pseudowollastonite-type SrGeO3 [C2/c] by r²SCAN -> electron polaron coupling constant α 2.55, Eb (electron polaron) 133 meV, electron polaron mass 0.75 m_e, average longitudinal optical (LO) phonon energy 50 meV
tetragonal ordered Cd0.2Zn0.8O [I-4m2, #119] by r²SCAN -> electron polaron coupling constant α 0.560, Eb (electron polaron) 35 meV, electron polaron mass 0.17 m_e, average longitudinal optical (LO) phonon energy 63 meV